Calculations on the reaction HfCl4 → HfCl3* + Cl* at a full inhibitor layer of pinacolborane (bound by HBpin + H* → BC6H12O2* + H2; 3.3 per nm²) on amorphous HfO2 with 6.7 OH per nm² (1.19 nm² cell, gas at 10 Pa) with transition-state theory on optB88-vdW//r²SCAN+rVV10 (remark: not checked against measurements; from a constrained structure, not a true saddle; one patch of a glass that a learned potential made; the top may be a constrained point on the way into the layer; with estimated vibrations) yield a log10(k/s⁻¹) from the adsorbed state at 250 °C of -19.9.
Calculations on MoF6 adsorbed on a full inhibitor layer of ethanol (bound by EtOH → C2H5O* + ½ H2; 6.7 per nm²), less one molecule per cell, on clean tungsten (110) surface (1.48 nm² cell) with optB88-vdW//r²SCAN+rVV10 (remark: not checked against measurements; the adsorbed precursor is ionized, so this holds only at about one per cell; the reference layer relaxed to a lower form) yield an adsorption energy for molecular (undissociated) adsorption, negative if favourable of -1.81 eV.
Calculations on MoO2Cl2 adsorbed on a full inhibitor layer of butanoic acid (bound by nPrCOOH → C4H7O2* + ½ H2; 5.6 per nm²), less one molecule per cell, on pristine (100) surface of TiN (1.78 nm² cell) with r²SCAN+rVV10 (remark: not checked against measurements; it binds more strongly between the inhibitors; the adsorbed precursor is ionized, so this holds only at about one per cell) yield an adsorption energy for molecular (undissociated) adsorption, negative if favourable of -0.79 eV.
With transition-state theory on ωB97M-V//r²SCAN+rVV10, we obtain for bis(ethylcyclopentadienyl)ruthenium adsorbed on a full inhibitor layer of (3-aminopropyl)triethoxysilane (bound by APTES + H* → SiC7H18NO2* + C2H6O; 0.7 per nm²) on methylated amorphous SiO2 (a model of SiOCH), with 2.8 Si-CH3 and 1.4 OH per nm² (1.45 nm² cell) (remark: not checked against measurements; one patch of a glass that a learned potential made; the slab may have a lower form; with estimated vibrations) an Ea(molecular desorption, 250 °C) in the Arrhenius rate law of 0.83 eV, a log10 of the molecular desorption rate constant in s⁻¹ at 150 °C of 8.4, a log10 of the molecular desorption rate constant in s⁻¹ at 250 °C of 10.3 and a log10 of the molecular desorption rate constant in s⁻¹ at 350 °C of 11.5.
Calculations on the reaction [C4H9S]* + TiI4 → I* + [C4H9S]TiI3 at a full inhibitor layer of butanethiol (bound by BuSH → C4H9S* + ½ H2; 6.1 per nm²), less one molecule per cell, on bare Cu(111) (1.48 nm² cell) with r²SCAN+rVV10 (remark: not checked against measurements; the separated products may be too high) yield an overall reaction energy, separated reactants to separated products of -0.04 eV.
Calculations on bis(ethylcyclopentadienyl)ruthenium adsorbed on a full inhibitor layer of (dimethylamino)trimethylsilane (bound by SiMe3(NMe2) → SiC5H14N* + ½ H2; 2.0 per nm²), less one molecule per cell, on bare tetragonal W2N(001), of the β-Mo2N type (1.46 nm² cell) with r²SCAN+rVV10 (remark: its electronic state is in doubt; the slab has a lower form) yield a shortest carbon–tungsten distance, from the molecule to the surface of 2.27 angstrom, a precursor Ru height relative to the top of the undisturbed layer (highest heavy atom) of -0.9 angstrom and a Bader charge of the adsorbate of -0.90 e.
Calculations on the reaction Ru(EtCp)2 → C14H17Ru* + H* (by C-H scission, on the surface's metal atoms; Ru(EtCp)2 = bis(ethylcyclopentadienyl)ruthenium) at a full inhibitor layer of (dimethylamino)trimethylsilane (bound by SiMe3(NMe2) → SiC3H9* + C2H6N*; 1.1 per nm²), less one molecule per cell, on Ru(0001) surface covered by a quarter monolayer of oxygen on hcp sites in a (2×2) pattern (1.76 nm² cell, gas at 10 Pa) with transition-state theory on r²SCAN+rVV10 (remark: not checked against measurements; assumes that the H is carried off; with estimated vibrations) yield a log10 of the net rate per site in s⁻¹ at 150 °C, ignoring competing reactions of 4.2, a log10 of the net rate per site in s⁻¹ at 250 °C, ignoring competing reactions of 4.1 and a log10 of the net rate per site in s⁻¹ at 350 °C, ignoring competing reactions of 4.1.
With ωB97M-V//r²SCAN+rVV10, we obtain for the reaction N-H* + Ni(dmap)2 → N-Ni(dmap)* + Hdmap (Ni(dmap)2 = bis(1-dimethylamino-2-propoxo)nickel) on amorphous Si3N4 with 4.3 NH2 and 4.3 NH per nm² (2.33 nm² cell) (remark: not checked against measurements; its edge-sharing tetrahedra may be unusually reactive; its electronic state is in doubt; one patch of a glass that a learned potential made; the slab has a lower form) an overall reaction energy, separated reactants to separated products of 0.87 eV.